Computed values

Task: estimate the DFT-HSE06 result for a gallium vacancy near the interface of HfO2 with the (0001) surface of GaN (depth 3.5 Å in GaN, interface 1 = Ga-polar (0001) GaN meeting HfO2, 4 N nearest neighbours) (remark: one site in one model; the defect moves or rebonds away from this site; this method missed its lab check).
Answer: isotropic 14N hyperfine splitting constant of the atom bearing the most spin density, in the +4 charge state 100.3 MHz

Q: What does DFT-HSE06 give for a gallium vacancy near the interface of SiO2 with the (1-100) surface of GaN (d = 4.3 Å from interface 2 into GaN, NN: 4 N) (remark: one site in one model; this method missed its lab check)?
A: The isotropic 14N hyperfine splitting constant of the atom bearing the most spin density, in the 0 charge state is 12.2 MHz.

Task: estimate the DFT-HSE06 result for an N dangling bond (backed by three Ga) with S in place of the N near the interface of Si3N4 on the polar faces of GaN (1.0 Å into the GaN from interface 2, the N face, (000-1), of GaN against Si3N4) (remark: one site in one model; this method missed its lab check).
Answer: isotropic 14N hyperfine splitting constant of the atom bearing the most spin density, in the +1 charge state 35.1 MHz

Q: What does DFT-HSE06 give for an O vacancy with 2 N in place of 2 O beside it near the interface of Al2SiO5 on GaN(0001) (0.8 Å into the amorphous Al2SiO5 from interface 1, the Ga face, (0001), of GaN against Al2SiO5) (remark: one site in one model; involves a charge at which two N have bonded as N2 or its anion; the defect moves or rebonds away from this site; this method missed its lab check)?
A: The isotropic 14N hyperfine splitting constant of the atom bearing the most spin density, in the +3 charge state is 31.0 MHz.

Task: estimate the DFT-HSE06 result for an O-vacancy complex with 2 N in place of 2 neighboring O, near the interface between amorphous Al2O3 and the amorphous SiO2 beneath it (z = 0.6 Å into amorphous Al2O3, with z = 0 at interface 1) (remark: one site in one model; this method missed its lab check).
Answer: isotropic 14N hyperfine splitting constant of the atom bearing the most spin density, in the +1 charge state 21.6 MHz

Q: What does DFT-HSE06 give for Mg substituting for the Ga of a Ga dangling bond with three N back-bonds near the interface of SiO2 on the polar faces of Al0.25Ga0.75N (site in Al0.25Ga0.75N, distance to interface 1 = 0.6 Å, Al0.25Ga0.75N(0001) metal face next to SiO2) (remark: one site in one model; this method missed its lab check)?
A: The isotropic 14N hyperfine splitting constant of the atom bearing the most spin density, in the +1 charge state is 32.1 MHz.

Task: estimate the DFT-HSE06 result for nitrogen on the oxygen site with added hydrogen near the interface of a-Al2O3 on a-InGaZn4O7 (z = 0.3 Å into amorphous Al2O3, with z = 0 at interface 1) (remark: one site in one model; this method missed its lab check).
Answer: isotropic 14N hyperfine splitting constant of the atom bearing the most spin density, in the +5 charge state 51.2 MHz

Task: estimate the DFT-HSE06 result for nitrogen on the oxygen site with added fluorine near the interface of a-SiO2 on a-InGaZnO4 (z = 6.5 Å into amorphous InGaZnO4, with z = 0 at interface 1) (remark: one site in one model; this method missed its lab check).
Answer: isotropic 14N hyperfine splitting constant of the atom bearing the most spin density, in the +5 charge state 136.5 MHz

Task: estimate the DFT-HSE06 result for oxygen vacancy with incorporated nitrogen near the interface between amorphous Al2O3 and the amorphous InGaZnO4 beneath it (z = 6.6 Å into amorphous InGaZnO4, with z = 0 at interface 2) (remark: one site in one model; its depth differs with its charge; this method missed its lab check).
Answer: isotropic 14N hyperfine splitting constant of the atom bearing the most spin density, in the +2 charge state 31.0 MHz

Task: estimate the DFT-HSE06 result for an O vacancy plus N close to the interface between orthorhombic-phase HfO2(100) and amorphous SiO2 (at a depth of 0.3 Å in orthorhombic HfO2, measured from interface 1) (remark: one site in one model; the defect moves or rebonds away from this site; this method missed its lab check).
Answer: isotropic 14N hyperfine splitting constant of the atom bearing the most spin density, in the +3 charge state 28.9 MHz

Task: estimate the DFT-HSE06 result for N_O near the a-HfO2/a-In3GaZn2O8 interface (layer: amorphous In3GaZn2O8, distance from interface 1: 2.6 Å, bonded atoms: 3 In + 1 Zn) (remark: one site in one model; its depth differs with its charge; this method missed its lab check).
Answer: isotropic 14N hyperfine splitting constant of the atom bearing the most spin density, in the +4 charge state 54.7 MHz

Task: estimate the DFT-HSE06 result for a Ga vacancy near the interface of pseudomorphic Al0.25Ga0.75N on GaN(0001) (6.2 Å into the GaN from interface 1, the Ga face, (0001), of GaN against Al0.25Ga0.75N, at a site bonded to 4 N) (remark: one site in one model; this method missed its lab check).
Answer: isotropic 14N hyperfine splitting constant of the atom bearing the most spin density, in the -1 charge state 18.8 MHz

Task: estimate the DFT-HSE06 result for V_Al near the interfaces of Si3N4 on polar-terminated Al0.25Ga0.75N (distance into Al0.25Ga0.75N from interface 1 of 5.8 Å, interface 1 being the metal-polar (0001) face of Al0.25Ga0.75N against Si3N4, neighbours 4 N) (remark: one site in one model; this method missed its lab check).
Answer: isotropic 14N hyperfine splitting constant of the atom bearing the most spin density, in the 0 charge state 13.1 MHz